Computed values

Q: What does RPBE on rescaled r²SCAN geometries give for a freestanding 0.62-nm-thick (110)-oriented thin film of CoSi [P2₁3] (12-layer slab, both surfaces Si-terminated, cut 0.58 Å above the underlying Co/Si layer, ordered O overlayer at 3.7 atoms/nm² on the upper surface only) (remark: not checked against measurements)?
A: The adsorption energy per O atom (against ½ O2, negative if bound, without zero-point energy) is -2.80 eV.

Task: estimate the PBEsol on rescaled r²SCAN geometries result for a freestanding 1.12-nm-thick (101)-oriented thin film of Al₂Cu [I4/mcm] (slab of 18 atomic layers cleaved to leave Al 0.34 Å above the underlying Cu plane on each face, upper face carrying an ordered array of 4.3 O adatoms per nm²) (remark: not checked against measurements; for the clean film: partly reconstructed from the ideal cut).
Answer: adsorption energy per O atom (against ½ O2, negative if bound, without zero-point energy) -3.61 eV

Q: What does r²SCAN give for a freestanding 1.09-nm-thick (112)-oriented thin film of NbP [I4₁md] (asymmetric slab of 10 atomic layers, ordered O adlayer (3.4 atoms/nm²) on the Nb-terminated top surface) (remark: not checked against measurements; for the clean film: magnetic here, unlike the bulk, perhaps spuriously)?
A: The adsorption energy per O atom (against ½ O2, negative if bound, without zero-point energy) is -4.19 eV.

Q: What does r²SCAN give for a freestanding 0.65-nm-thick (0001)-oriented thin film of Os [P6₃/mmc] (slab of 3 atomic layers, ordered O adlayer (7.7 atoms/nm²) on the top surface) (remark: not checked against measurements)?
A: The adsorption energy per O atom (against ½ O2, negative if bound, without zero-point energy) is -2.46 eV.